First-principles data

first saddle point on the reaction path for Ti–O bond rupture by HF in water-solvated Ti(OH)3-OTi(OH)3 (cluster model for TiO2), 6 further explicit waters, etchant at 1 mol/L, a path on which the metal first binds the new group; at this point: Ti-F forms | B3LYP-D4/C-PCM | Ti–O distance to the leaving group 1.904 Å | magnitude of the unstable-mode frequency 76 cm⁻¹ | r(Ti–F, forming) 2.796 Å | angle of the bond being formed to the leaving-group bond 77 °